{"formula": "SnGa₂Au₄", "sg": "Cmmm, orthorhombic", "xc": "r2SCAN meta-GGA", "spectral extent of optical hyperbolicity [eV]": 0.00, "average imaginary part of the interband relative permittivity (800–2500 nm)": 67}
{"formula": "Rh₂Nb", "sg": "Pnma, orthorhombic", "xc": "r2SCAN meta-GGA", "C_abs/V of a small sphere in water (400–700 nm) [μm²/μm³]": 7.5, "C_abs/V of a small sphere in water (700–1350 nm) [μm²/μm³]": 3.3}